Simulation summary

HSE06 run on zinc blende GeSi, Li_Ge center finished: distance from the Li atom to its nearest neighbour, Si (charge +1) = 2.40 Å, displacement of the Li atom from the lattice site (charge +1) = 0.88 Å, distance from the Li atom to its nearest neighbour, Si (charge 0) = 2.40 Å, displacement of the Li atom from the lattice site (charge 0) = 0.34 Å, distance from the Li atom to its nearest neighbour, Ge (charge -1) = 2.52 Å, displacement of the Li atom from the lattice site (charge -1) = 2.24 Å
DD-RSH-CAM run on GeSi3 [P-4m2], Li on Ge's site, an ordered alloy finished: distance from the Li atom to its nearest neighbour, Si (charge +1) = 2.48 Å, displacement of the Li atom from the lattice site (charge +1) = 0.31 Å, distance from the Li atom to its nearest neighbour, Si (charge 0) = 2.42 Å, displacement of the Li atom from the lattice site (charge 0) = 0.21 Å, distance from the Li atom to its nearest neighbour, Si (charge -1) = 2.32 Å, displacement of the Li atom from the lattice site (charge -1) = 0.54 Å
DD-RSH-CAM run on diamond cubic Si [Fd-3m], Li_Si center finished: distance from the Li atom to its nearest neighbour, Si (charge +1) = 2.47 Å, displacement of the Li atom from the lattice site (charge +1) = 0.27 Å, distance from the Li atom to its nearest neighbour, Si (charge 0) = 2.41 Å, displacement of the Li atom from the lattice site (charge 0) = 0.34 Å, distance from the Li atom to its nearest neighbour, Si (charge -1) = 2.41 Å, displacement of the Li atom from the lattice site (charge -1) = 0.34 Å